r²SCAN predicts that Ca2Cu3Zn (space group P63/mmc) has a length of lattice vector a of 5.362 angstrom, a lattice parameter c of 8.513 angstrom, a mass density of 5.267 g cm⁻³, a ⟨d_NN⟩ of 2.766 angstrom and a shortest nearest-neighbor distance of 2.619 angstrom.

r²SCAN predicts that MgV4O10 (space group P-1) has a length of lattice vector a of 4.943 angstrom, a b-axis lattice constant of 5.260 angstrom and a lattice parameter c of 7.758 angstrom.

HSE06 predicts that a Ta_Hf center (14-fold site) in monoclinic Hf4O (space group C2/c) (substituted fraction x = 1/24) has a substitutional energy of 0.81 eV.

HSE06 predicts that an O_i[0] center in cubic BaSr3Pd (space group Pm-3m) (35 atoms per supercell, pure elements as reference) (remark: doubtful: it includes the strain energy of another functional's geometry) has a defect formation enthalpy ΔH_f of -4.63 eV.